DFT results

compound & symmetry & case & method & remark & result \\
\hline
ilmenite-type magnesium metastannate & R-3 & wavelength: 213, thickness: 1200, diameter: 40, bias: 3, gap: G0W0, bands: semilocal & a photodiode's simulation (drift-diffusion, with G0W0's gap and AMSET on r2SCAN's bands) & - & photodiode bandwidth 20.07 GHz; quantum efficiency at 213 nm 100 %; bandwidth-efficiency product 20.07 GHz; saturation current density 3183.2 A/cm² \\
KPd$_2$O$_3$ & R-3m & - & a photodiode's simulation (drift-diffusion, with HSE06's gap and AMSET on r2SCAN's bands) & - & photodiode bandwidth 0.59 GHz; bandwidth-efficiency product 0.59 GHz; saturation current density 20.2 A/cm²; quantum efficiency at 193 nm 100 % \\
Zn$_2$Si$_2$SbAs$_3$ & C2 & - & a photodiode's simulation (drift-diffusion, with HSE06's gap and carriers and r2SCAN+rVV10's spectrum) & - & photodiode bandwidth 82.00 GHz; bandwidth-efficiency product 5.38 GHz; saturation current density 37239.3 A/cm² \\
CdInSbTe & R3m & - & a photodiode's simulation (drift-diffusion, with HSE06's gap and AMSET on r2SCAN's bands) & - & photodiode bandwidth 38.08 GHz; bandwidth-efficiency product 38.08 GHz; saturation current density 7172.9 A/cm²; quantum efficiency at 470 nm 100 % \\
FePS & P2$_1$/c & wavelength: 850, thickness: 800, diameter: 10, bias: 2.8, gap: HSE06, bands: semilocal & a photodiode's simulation (drift-diffusion, with HSE06's gap and AMSET on r2SCAN's bands) & for evenly absorbed light, since the calculation absorbs none & photodiode bandwidth 12.08 GHz; saturation current density 9720.4 A/cm² \\
magnesium orthotellurate & R-3 & wavelength: 213, thickness: 1200, diameter: 40, bias: 3, gap: G0W0, bands: semilocal & a photodiode's simulation (drift-diffusion, with G0W0's gap and AMSET on r2SCAN's bands) & for evenly absorbed light, since the calculation absorbs none & photodiode bandwidth 1.3637 GHz; saturation current density 478.6 A/cm² \\
La3YO6 & Ia-3 & wavelength: 193, thickness: 2000, diameter: 80, bias: 5, gap: HSE06, bands: semilocal & a photodiode's simulation (drift-diffusion, with HSE06's gap and AMSET on r2SCAN's bands) & - & photodiode bandwidth 3.82 GHz; quantum efficiency at 193 nm 100 %; bandwidth-efficiency product 3.82 GHz; saturation current density 452.2 A/cm² \\
wolframite-type MgWO4 & P2/c & - & a photodiode's simulation (drift-diffusion, with HSE06's gap and AMSET on r2SCAN's bands) & - & photodiode bandwidth 0.62 GHz; bandwidth-efficiency product 0.62 GHz; saturation current density 69.4 A/cm²; quantum efficiency at 193 nm 100 % \\
Na2Zn2O3 & P21/c & - & a photodiode's simulation (drift-diffusion, with HSE06's gap and AMSET on r2SCAN's bands) & - & photodiode bandwidth 2.86 GHz; bandwidth-efficiency product 2.86 GHz; saturation current density 331.7 A/cm²; quantum efficiency at 193 nm 100 % \\
BiScO$_4$ & P2/c & - & a photodiode's simulation (drift-diffusion, with HSE06's gap and AMSET on r2SCAN's bands) & for evenly absorbed light, since the calculation absorbs none & photodiode bandwidth 3.72 GHz; saturation current density 1814.2 A/cm² \\
dithorium oxide phosphate & Cmce & - & a photodiode's simulation (drift-diffusion, with HSE06's gap and AMSET on r2SCAN's bands) & for evenly absorbed light, since the calculation absorbs none & photodiode bandwidth 0.15 GHz; saturation current density 52.0 A/cm² \\
gold monoiodide & P4$_2$/ncm & - & a photodiode's simulation (drift-diffusion, with HSE06's gap and AMSET on r2SCAN's bands) & - & photodiode bandwidth 2.54 GHz; bandwidth-efficiency product 2.54 GHz; saturation current density 94.3 A/cm²; quantum efficiency at 355 nm 100 % \\
TlNbCl$_6$ & C2/c & - & a photodiode's simulation (drift-diffusion, with HSE06's gap and AMSET on r2SCAN's bands) & - & photodiode bandwidth 0.09 GHz; bandwidth-efficiency product 0.09 GHz; saturation current density 9.9 A/cm²; quantum efficiency at 355 nm 100 % \\
SrCaPb$_2$O$_6$ & Pmc2$_1$ & wavelength: 248, thickness: 2000, diameter: 50, bias: 3, gap: HSE06, bands: semilocal & a photodiode's simulation (drift-diffusion, with HSE06's gap and AMSET on r2SCAN's bands) & - & photodiode bandwidth 1.47 GHz; quantum efficiency at 248 nm 100 %; bandwidth-efficiency product 1.47 GHz; saturation current density 162.8 A/cm² \\
LuAl3C3 & P63/mmc & wavelength: 670, thickness: 2500, diameter: 30, bias: 5, gap: HSE06, bands: semilocal, permittivity: 25 & a photodiode's simulation (drift-diffusion from r2SCAN+rVV10 and HSE06, with an input set by hand) & with an input set by hand; for evenly absorbed light, since the calculation absorbs none & photodiode bandwidth 6.32 GHz; saturation current density 1807.4 A/cm² \\
NbSeSCl2 & C2/m & wavelength: 355, thickness: 2000, diameter: 80, bias: 5, gap: HSE06, bands: semilocal & a photodiode's simulation (drift-diffusion, with HSE06's gap and AMSET on r2SCAN's bands) & - & photodiode bandwidth 1.89 GHz; quantum efficiency at 355 nm 100 %; bandwidth-efficiency product 1.89 GHz; saturation current density 81.4 A/cm² \\
HgBeS$_2$ & Pna2$_1$ & wavelength: 355, thickness: 2000, diameter: 50, bias: 3, gap: HSE06, bands: semilocal & a photodiode's simulation (drift-diffusion, with HSE06's gap and AMSET on r2SCAN's bands) & - & photodiode bandwidth 4.42 GHz; quantum efficiency at 355 nm 100 %; bandwidth-efficiency product 4.42 GHz; saturation current density 299.7 A/cm² \\
Bi$_2$Se$_2$S & Pnma & - & a photodiode's simulation (drift-diffusion, with HSE06's gap and carriers and r2SCAN+rVV10's spectrum) & - & photodiode bandwidth 2.33 GHz; bandwidth-efficiency product 2.32 GHz; saturation current density 1106.7 A/cm²; quantum efficiency at 850 nm 99 % \\
Sc$_2$MoO$_6$ & P4$_2$/mnm & - & a photodiode's simulation (drift-diffusion, with HSE06's gap and AMSET on r2SCAN's bands) & - & photodiode bandwidth 0.79 GHz; bandwidth-efficiency product 0.79 GHz; saturation current density 206.4 A/cm²; quantum efficiency at 248 nm 100 % \\
delta-strontium metasilicate & - & - & a photodiode's simulation (drift-diffusion, with HSE06's gap and AMSET on r2SCAN's bands) & - & photodiode bandwidth 0.17 GHz; bandwidth-efficiency product 0.02 GHz; saturation current density 36.4 A/cm²; quantum efficiency at 193 nm 11 % \\
AgZn$_2$BO$_4$ & I-42m & wavelength: 280, thickness: 2000, diameter: 50, bias: 3, gap: HSE06, bands: semilocal & a photodiode's simulation (drift-diffusion, with HSE06's gap and AMSET on r2SCAN's bands) & - & photodiode bandwidth 6.24 GHz; quantum efficiency at 280 nm 100 %; bandwidth-efficiency product 6.24 GHz; saturation current density 294.2 A/cm² \\
baddeleyite-type scandium oxyfluoride & - & wavelength: 193, thickness: 2000, diameter: 50, bias: 3, gap: HSE06, bands: semilocal, electron mobility: 2, hole mobility: 1.5 & a photodiode's simulation (drift-diffusion from r2SCAN and HSE06, with an input set by hand) & with an input set by hand; for evenly absorbed light, since the calculation absorbs none & photodiode bandwidth 0.21 GHz; saturation current density 83.3 A/cm² \\
Ba3Al2P4 & C2/c & wavelength: 355, thickness: 2000, diameter: 50, bias: 3, gap: HSE06, bands: semilocal & a photodiode's simulation (drift-diffusion, with HSE06's gap and AMSET on r2SCAN's bands) & - & photodiode bandwidth 1.33 GHz; quantum efficiency at 355 nm 100 %; bandwidth-efficiency product 1.33 GHz; saturation current density 96.3 A/cm² \\
NaAg3O2 & Ibam & wavelength: 355, thickness: 2000, diameter: 50, bias: 3, gap: HSE06, bands: semilocal, hole mobility: 1 & a photodiode's simulation (drift-diffusion from r2SCAN and HSE06, with an input set by hand) & with an input set by hand & photodiode bandwidth 0.95 GHz; quantum efficiency at 355 nm 100 %; bandwidth-efficiency product 0.95 GHz; saturation current density 43.2 A/cm² \\